| Compound | Space group | Case | Theory | Remark | Result |
|---|---|---|---|---|---|
| hexagonal Au2 Ba1 Si1 | P63/mmc, no. 194 | - | HISS | - | mean atomic volume 24.8 Å³ per atom |
| monoclinic As5 Ga4 In1 | Cm, no. 8 | - | GFN1-xTB (tight binding) | without LO-TO splitting | top zone-centre optical mode 241 1/cm |
| triclinic CH8N4O4Se | P-1, no. 2 | lattice fixed to that of CH8N4O4S | rVV10 | doubtful | mh* (harmonic average over directions) 4.493 m_0 |
| orthorhombic Hf2 O8 Ti1 V1 | C222, no. 21 | lattice fixed to that of TiHf2NbO8 | r²SCAN | - | magnetic moment per atom 0.08 μB/atom |